Simulation summary

formula & method & remark & energy of the highest occupied state relative to the bulk valence-band top [eV] & lowest unoccupied level relative to the bulk conduction band minimum [eV] \\
\hline
Σ29 (520)[001] symmetric tilt grain boundary in diamond-cubic Si & r2SCAN & from thin grains and few k-points, so it can be tenths of an eV off & -0.16 & 0.07 \\